Simulation summary

Mn₂Pt₅Ga (Pbam) was studied in r2SCAN, where its cell volume per atom equals 15 Å^3/atom.
Within r2SCAN, V₂Mn₃CoGa₂ (R3m) is found to have a ρ of 7.22 g/cm3, a formation energy ΔEcp relative to the most competing phases of 71 meV/atom, an atomisation energy per atom of 3.92 eV/atom and a total density of states (TDOS) at EF of 0.45 per eV per atom.